First-principles data

HSE06-D3(BJ)//r2SCAN+rVV10 gives a neutral S atom on As's site in clean GaAs(111)B-2×2 (1.66 nm² cell) (remark: r2SCAN+rVV10 missed its lab check) an E_seg from atomic layer 5 to a 3-fold surface-layer site (negative if favourable) of -0.57 eV.